crystal  space group  case  functional  remark  E_vac − E_CBM [eV]
ordered MoS1.5Te0.5  P2/m  ultrathin sheet, 1 ML  LDA  doubtful  4.75
Br2SeSr2  -  ultrathin sheet  HSE03  doubtful: the step to a band edge, which was taken from another method's bands, may not hold here  3.16
Ca2O8Ti3  C2/m  (110) surface plane, 15.7 Å slab  BEEF-vdW  -  3.49
BNaO4Ti  I-4  (100) surface plane, 4.9 Å slab  r2SCAN  -  1.55
AlGaSe4Sr  P4/nbm  (100) surface plane, 15.3 Å slab  HSE06  -  3.70
Cu2MoSe4  P-42m  sheet, 2 layers  LAK  -  4.31
Cd2MgO3  Cmc21  (100) surface plane, 10.5 Å slab  PBEsol  -  4.89
CdGeO3  C2/c  (001) surface plane, 10.5 Å slab  LDA  -  5.58
ordered GeS0.25Se0.5Te0.25  Pm  ultrathin sheet, 3L  LDA  doubtful  3.83
ordered WS0.5Te1.5  Pm  ultrathin sheet, 1 ML  r2SCAN+rVV10  doubtful  4.82
ordered In0.25Al0.75Sb  R3m  (11-20) surface plane, 11.1 Å slab  HSE06  -  4.05
Pb3S2Se4Sn3  P-3m1  (10-10) surface plane, 7.3 Å slab  HSE06  -  4.06
cotunnite PbCl2  Pnma  (001) surface, 19.9 Å film  HSE06  -  3.92
chalcopyrite GeN2Zn  -  (110) surface plane, 4.8 Å slab  PBEsol  -  4.48
Cs2NH5  Cm  (010) surface, 6.6 Å film  sX-LDA  -  0.93
ordered Sc0.25In0.5Al0.25N  I-4  (100) surface plane, 9.6 Å slab  MS0  -  4.95
Br6HfLi2  P-31m  ultrathin sheet, 1 ML  HSEsol  -  3.64
PdAgO2  C2/m  (100) surface, 5.7 Å film  r2SCAN  -  3.92
O8W2Zr  -  S on the O site (1-fold site) in a sheet, substitution level 1/24  r2SCAN  doubtful  5.23
aragonite CaCO3  Pnma  (001) surface, 15.9 Å film  MS-PBEl  -  0.64
FeRbS2  C2/c  (001) surface plane, 9.5 Å slab  LDA  -  4.61
I2Se2Zr  -  ultrathin sheet  HSE12s  -  4.27
AgBiSr  F-43m  (110) surface plane, 12.5 Å slab  r2SCAN+D3(BJ)  -  3.34
Br3CsMn  P63/mmc  (10-10) surface plane, 19.6 Å slab  HSE06  not the ground state  1.94
BeMgO4Zn2  I-42m  (100) surface plane, 8.8 Å slab  r2SCAN  -  5.20
ordered Hg0.6Zn0.4Te  Imm2  (100) surface plane, 6.7 Å slab  HSE12  -  3.60
InAl2NP2  Imm2  (100) surface, 3.8 Å film  PBEsol  -  3.50
CaClCs2I3  Immm  (010) surface plane, 15.1 Å slab  r2SCAN  -  1.30
ordered ZnS0.4Se0.2Te0.4  Cm  (010) surface plane, 6.0 Å slab  r2SCAN  -  3.50
K2PbSnAs2  P3m1  (11-20) surface, 8.4 Å film  PBEsol  -  2.77
AgAl2CuSe4  I-42m  (100) surface plane, 11.2 Å slab  MS0  -  4.80
S6SnTiZr  R3  ultrathin sheet, 1 ML  HSE06+D3(BJ)  -  5.82